HISS gives Cd4ZnS5 in R3m a calculated bandgap energy of 2.66 eV. HSE06 gives the Ca1 La2 Te3 (10-10) surface in P-3m1 (7.8-Å-thick slab) (remark: doubtful: it includes the strain energy of another functional's geometry) a surface energy per unit area of 0.98 J/m². vdW-DF-C09 gives a nanosheet of Se4 Sn1 Ta1 in C2/m (layer count 3) a DOS near E_F (about ±0.2 eV) of 0.419 states/eV per atom. HSEsol predicts that a (111) slab of Tl3 Yb1 (roughly 8 angstroms thick) (remark: 4f levels left out) has a calculated bandgap energy of 0.00 eV. r2SCAN gives the Ga4 Mg3 Zn1 (1 0 0) surface in Immm (6.0-Å-thick slab) a surface energy per unit area of 0.64 J/m². HSE12s predicts that As(O) (3-fold site) in Al1 In2 O6 Sc1 in C2/m (1 of 24 replaced) has a calculated largest spacing between adjacent energy levels near the Fermi level of 1.548 eV, a calculated E_gap (HOMO-LUMO) of 1.548 eV, a net magnetic moment of the simulation cell (spin only) of 1 μB and a maximum atom-resolved spin moment of 0.363 μB. r2SCAN predicts that neutral C(i) in Cu1 Ti3 in Pm-3n (supercell of 32 atoms, under titanium-rich conditions) has a formation energy of 0.21 eV. HSE06 gives the Mg1 Pb1 S1 Se1 (11-20) surface in P-6m2 (8.0-Å-thick slab) a surface energy per unit area of 0.19 J/m². r2SCAN+SOC predicts that Hf4 N5 Nb1 in I4/m has a DOS near E_F (about ±0.4 eV) of 0.255 states/eV per atom. r2SCAN+rVV10 predicts that Fe substituting for Co in LaCoN3 in C2/m (12.5% Fe) has a net magnetic moment of the simulation cell (spin only) of 1 μB and a maximum atom-resolved spin moment of 1.615 μB. HSE06 gives the Co2 Sn1 Zr2 (1 0 0) surface in Cmmm (5.8-Å-thick slab) (remark: doubtful: it includes the strain energy of another functional's geometry) a surface energy per unit area of 1.95 J/m². BEEF-vdW predicts that the Ag1 Al4 Co2 Ir1 (11-20) surface in R-3m (10.4-Å-thick slab) (remark: doubtful: it includes the strain energy of another functional's geometry) has a surface energy per unit area of 1.47 J/m². PBEsol predicts that Ir(Ta) (6-fold site) in B2 Ta3 in P4/mbm (1 of 18 replaced) has a DOS near E_F (about ±0.4 eV) of 0.289 states/eV per atom. LDA gives Ir(Co) in CaF2-type cobalt disilicide (1 of 8 replaced) a DOS near E_F (about ±0.4 eV) of 0.358 states/eV per atom. r2SCAN+rVV10 gives Bi(Ta) in Mo1 Nb1 Se8 Ta2 in P-6m2 (16.7% Bi substitution) a DOS near E_F (about ±0.4 eV) of 0.456 states/eV per atom. PBEsol predicts that the orthorhombic lanthanum disulphide (1 0 0) surface (4.0-Å-thick slab) has a surface energy per unit area of 0.52 J/m².